DFT results

Task: estimate the DFT (PBEsol) result for Ge6Si5C5 in Cm (at 6 GPa).
Answer: unit-cell edge length a 13.50 Å, lattice parameter b 3.043 Å, c-axis lattice parameter 12.52 Å, crystallographic density D_x 4.779 g/cm3, mean nearest-neighbour (NN) spacing 1.921 Å and shortest Si–neighbor distance in the first coordination shell 1.841 Å

Task: estimate the r2SCAN meta-GGA result for ZnCdTe2 in P-4m2 (+1.5% uniaxial strain along [110]).
Answer: electron band mass 0.10 m0